formula & case & functional & remark & result \\
\hline
amorphous In-Ga-Zn oxide (In:Ga:Zn = 2:1:3) & O atom (bonded to 2 In, 1 Ga and 1 Zn; 3.63 Å from the defect) at interstitial H (charge +1; as a hydroxyl; nearest metals Ga at 2.4 Å, In at 2.5 Å, Zn at 2.6 Å, Zn at 2.7 Å and In at 3.2 Å) & r2SCAN & not checked against measurements; a learned potential made the glass; includes a lasting rearrangement of the glass; without the cell's charged background, about 0.2 eV higher per unit of positive charge; with the core hole its sign may differ & initial-state O 1s binding-energy shift (relative to its element's mean in the defect-free film) 0.33 eV; initial-state O 1s binding-energy shift (relative to the same atom without the defect) 0.00 eV \\
a-Ga-Zn-O (cation ratio Ga:Zn = 1:2) & O atom (bonded to 1 Ga and 2 Zn; 2.47 Å from the defect) at an O vacancy holding one H (charge -1; as H on metal; the missing O was bonded to 1 Ga and 3 Zn; nearest metals Zn at 1.7 Å, Ga at 1.9 Å, Zn at 1.9 Å, Zn at 2.0 Å and Zn at 3.5 Å) & r2SCAN & not checked against measurements; a learned potential made the glass; it may ionize in a larger cell; metals trap two of the electrons, and in HSE06 such forms are almost never as stable as charge +1; without the cell's charged background, about 0.2 eV higher per unit of positive charge; with the core hole its sign may differ & initial-state O 1s binding-energy shift (relative to its element's mean in the defect-free film) -0.10 eV; initial-state O 1s binding-energy shift (relative to the same atom without the defect) 0.16 eV \\
a-Ga-Zn-O (cation ratio Ga:Zn = 1:5) & O atom (bonded to 4 Zn; 3.66 Å from the defect) at an O vacancy (charge +2; the missing O was bonded to 1 Ga and 2 Zn; nearest metals Zn at 2.0 Å, Zn at 2.7 Å, Ga at 2.7 Å, Zn at 2.8 Å and Zn at 3.0 Å) & r2SCAN & not checked against measurements; a learned potential made the glass; includes a lasting rearrangement of the glass; without the cell's charged background, about 0.2 eV higher per unit of positive charge; with the core hole its sign may differ & initial-state O 1s binding-energy shift (relative to its element's mean in the defect-free film) -0.23 eV; initial-state O 1s binding-energy shift (relative to the same atom without the defect) 0.13 eV \\
a-In-Zn-O (cation ratio In:Zn = 1:2) & O atom (bonded to 1 In and 3 Zn; 2.60 Å from the defect) at an O vacancy holding two H (charge 0; as two H on metals; the missing O was bonded to 1 In and 3 Zn; nearest metals Zn at 1.8 Å, In at 1.8 Å, Zn at 2.2 Å, Zn at 2.7 Å and In at 3.2 Å) & r2SCAN & not checked against measurements; a learned potential made the glass; with the core hole its sign may differ & initial-state O 1s binding-energy shift (relative to its element's mean in the defect-free film) 0.02 eV; initial-state O 1s binding-energy shift (relative to the same atom without the defect) 0.07 eV \\
amorphous Ga-Zn oxide (Ga:Zn = 2:1) & O atom (bonded to 2 Ga and 1 Zn; 3.22 Å from the defect) at interstitial H (charge -1; as a hydroxyl; nearest metals Ga at 2.5 Å, Zn at 2.5 Å, Ga at 2.5 Å, Ga at 2.7 Å and Ga at 2.8 Å) & r2SCAN & not checked against measurements; a learned potential made the glass; metals trap two of the electrons; without the cell's charged background, about 0.2 eV higher per unit of positive charge; with the core hole its sign may differ & initial-state O 1s binding-energy shift (relative to its element's mean in the defect-free film) 0.17 eV; initial-state O 1s binding-energy shift (relative to the same atom without the defect) -0.12 eV \\
a-In-Ga-O (cation ratio In:Ga = 3:1) & O atom (bonded to 4 In; 3.66 Å from the defect) at interstitial H (charge -1; as a hydroxyl; nearest metals In at 2.5 Å, In at 2.6 Å, In at 2.8 Å, In at 3.0 Å and In at 3.3 Å) & r2SCAN & not checked against measurements; a learned potential made the glass; it may ionize in a larger cell; metals trap two of the electrons, and in HSE06 such forms are almost never as stable as charge +1; without the cell's charged background, about 0.2 eV higher per unit of positive charge; with the core hole its sign may differ & initial-state O 1s binding-energy shift (relative to its element's mean in the defect-free film) -0.06 eV; initial-state O 1s binding-energy shift (relative to the same atom without the defect) -0.56 eV \\
amorphous InGaZnO_x (In/Ga/Zn molar ratio 1/2/1) & O atom (bonded to 3 In and 1 Ga; 3.16 Å from the defect) at an O vacancy (charge 0; the missing O was bonded to 1 In and 2 Ga; nearest metals Ga at 1.5 Å, Ga at 1.8 Å, In at 2.9 Å, In at 2.9 Å and Zn at 3.2 Å) & r2SCAN & not checked against measurements; a learned potential made the glass; with the core hole its sign may differ & initial-state O 1s binding-energy shift (relative to its element's mean in the defect-free film) 0.07 eV; initial-state O 1s binding-energy shift (relative to the same atom without the defect) 0.07 eV \\
a-InGaZnO$_{4}$ (low density, 5.24 g/cc) & interstitial H (charge +1) & r2SCAN & not checked against measurements; a learned potential made the glass; without the cell's charged background, about 0.2 eV higher per unit of positive charge; with the core hole its sign may differ; some sites aren't minima in HSE06; some sites include a lasting rearrangement of the glass & initial-state O 1s binding-energy shift (averaged over the O other than a hydroxyl's within 4 Å of the defect, relative to the same atoms without it, mean over 36 sites) 0.12 eV; initial-state O 1s binding-energy shift (averaged over the O other than a hydroxyl's within 4 Å of the defect, relative to the same atoms without it, lowest of 36 sites) -0.07 eV; initial-state O 1s binding-energy shift (averaged over the O other than a hydroxyl's within 4 Å of the defect, relative to the same atoms without it, highest of 36 sites) 0.23 eV \\